Computed values

compound; space group; functional; linear dichroism at the B 1s absorption edge [Mb]
Cu2AlBS4; I-4; BSE on r2SCAN; 2.20